Simulation summary

HISS gives the Rh2NiAl(110) surface [Fm-3m, No. 225] (8.3 Å film) an electronic DOS in a window of about ±0.2 eV centered on the Fermi energy of 0.194 states/eV per atom, a spin polarisation near the Fermi level of -30.08 % and a max. atomic spin moment ms of 1.423 μ_B.
r²SCAN+SOC predicts that SrZnGa [Imm2, No. 44] has an electronic DOS in a window of about ±0.2 eV centered on the Fermi energy of 0.405 states/eV per atom.
DFT (LDA) gives the (100) surface of Y2InSn2 [P4/mbm] (3.9 Å film) (remark: doubtful) an electronic DOS in a window of about ±0.2 eV centered on the Fermi energy of 0.956 states/eV per atom.
DFT-PBEsol predicts that a (11-20) thin film of ScMoC2 (about 8 Å thick (on the ordered crystal's own axes), with Lu for the outermost Sc) has an electronic DOS in a window of about ±0.2 eV centered on the Fermi energy of 0.453 states/eV per atom, a spin polarisation near the Fermi level of 4.25 % and a max. atomic spin moment ms of 0.318 μ_B.
DFT (LDA) predicts that a (100) film of CaZn2Al2 (about 8 Å thick, with Si for the outermost Al) (remark: doubtful) has an electronic DOS in a window of about ±0.2 eV centered on the Fermi energy of 0.362 states/eV per atom.
DFT-PBEsol predicts that Mn2TiSe4 [Cm, No. 8] has an electronic DOS in a window of about ±0.2 eV centered on the Fermi energy of 0.549 states/eV per atom, a spin polarisation near the Fermi level of -17.72 % and a max. atomic spin moment ms of 3.588 μ_B.
DFT (LDA) predicts that the FeCoSi(010) surface [Pnma, No. 62] (7.4 Å film) has an electronic DOS in a window of about ±0.2 eV centered on the Fermi energy of 1.030 states/eV per atom, a spin polarisation near the Fermi level of -33.12 % and a max. atomic spin moment ms of 2.234 μ_B.
HSE12s gives the (100) surface of CaNiSi3 [I4mm] (4.0 Å film) (remark: doubtful) an electronic DOS in a window of about ±0.2 eV centered on the Fermi energy of 0.396 states/eV per atom.